Simulation summary

formula	space group	case	experiment	theory	remark	result
ZnBi2F12	-	neutral F vacancy (site 1 of 6) in a sheet, 30-atom cell	-	DFT-HSE06	doubtful: a missing or small moment may come from starting with too little spin, or none	calculated widest gap near the Fermi level 4.338 eV; calculated gap between filled and empty levels 0.000 eV; net spin moment of the cell 0.000 μB; largest spin moment on one atom 0.000 μB
KAg3CdC6N6	P312	neutral V_Ag defect, supercell size: 34 atoms	-	DFT-HSE06	-	calculated widest gap near the Fermi level 2.515 eV; calculated gap between filled and empty levels 0.731 eV; net spin moment of the cell 1 μB; largest spin moment on one atom 0.213 μB
anhydrite III (CaSO4)	P6_422	-	-	DD-r2SCANH	-	calculated widest gap near the Fermi level 10.38 eV; calculated gap between filled and empty levels 10.38 eV
rhombohedral BaTiO3	R3m	Rb_Ba defect, 1/9 substitution	undoped BaTiO3 (perovskite, P4mm): band gap = 3.3 eV (approximate)	DFT-PBEsol	-	calculated widest gap near the Fermi level 2.307 eV; calculated gap between filled and empty levels 0.000 eV